Formula & Space group & System & Method & Average lattice thermal conductivity at room temperature from the Boltzmann transport equation with r2SCAN [W/m-K] & Lowest directional κ_L at room temperature (r2SCAN+vdW) [W/m-K] & κ_ph anisotropy ratio (max/min, 300 K, r2SCAN-BTE) & Mean relative phonon linewidth at room temperature (BTE, r2SCAN) [%] \\
\hline
Cd₂MgTe₃ & Cc & temperature: 300 & Boltzmann equation in r2SCAN+rVV10 & 3.51 & 3.30 & 1.17 & 1.74 \\